K<sub>2</sub>AgAsCl<sub>6</sub> (R-3); r2SCAN+rVV10 shifted to the HSE06 gap; refractive index at long wavelengths: 2.10; electronic permittivity: 4.41; refractive index at 589 nm: 2.24; birefringence at long wavelengths: 0.011; birefringence at 589 nm: 0.000; onset of direct absorption at 1 per μm: 3.38 eV
TlPt<sub>2</sub>S<sub>3</sub> (R-3m); r2SCAN shifted to the HSE06 gap + SOC; refractive index at long wavelengths: 3.50; electronic permittivity: 12.3; refractive index at 589 nm: 4.34; birefringence at long wavelengths: 0.211; birefringence at 589 nm: 0.518; onset of direct absorption at 1 per μm: 1.38 eV
Sr<sub>2</sub>Ru<sub>3</sub>O<sub>10</sub> (P-1); r2SCAN shifted to the HSE06 gap; refractive index at long wavelengths: 2.79; electronic permittivity: 7.76; refractive index at 589 nm: 3.27; birefringence at long wavelengths: 0.313; birefringence at 589 nm: 0.544; onset of direct absorption at 1 per μm: 1.72 eV
C<sub>16</sub>H<sub>32</sub>CoN<sub>2</sub>O<sub>16</sub>P<sub>4</sub> (P-1); r2SCAN+rVV10 shifted to the HSE06 gap; refractive index at long wavelengths: 1.54; electronic permittivity: 2.38; refractive index at 589 nm: 1.56; birefringence at long wavelengths: 0.117; birefringence at 589 nm: 0.123; Abbe number: 67
Tl<sub>2</sub>Dy<sub>2</sub>ZrSe<sub>6</sub> (C2/m); r2SCAN+rVV10 shifted to the HSE06 gap; refractive index at long wavelengths: 2.75; electronic permittivity: 7.58; refractive index at 589 nm: 3.20; birefringence at long wavelengths: 0.058; birefringence at 589 nm: 0.258; onset of direct absorption at 1 per μm: 2.20 eV
Li<sub>2</sub>Sr<sub>3</sub>Zn<sub>2</sub>P<sub>4</sub> (P-3m1); r2SCAN shifted to the HSE06 gap; refractive index at long wavelengths: 2.79; electronic permittivity: 7.80; refractive index at 589 nm: 3.17; birefringence at long wavelengths: 0.037; birefringence at 589 nm: 0.053; onset of direct absorption at 1 per μm: 2.25 eV
K<sub>4</sub>Br<sub>2</sub>ClF (Imma); r2SCAN+rVV10 shifted to the HSE06 gap; refractive index at long wavelengths: 1.57; electronic permittivity: 2.46; refractive index at 589 nm: 1.59; birefringence at long wavelengths: 0.007; birefringence at 589 nm: 0.008; Abbe number: 45
Ru<sub>2</sub>OF<sub>5</sub> (P3<sub>1</sub>21); r2SCAN shifted to the HSE06 gap; refractive index at long wavelengths: 2.80; electronic permittivity: 7.81; refractive index at 589 nm: 4.16; birefringence at long wavelengths: 0.304; birefringence at 589 nm: 0.505; onset of direct absorption at 1 per μm: 1.76 eV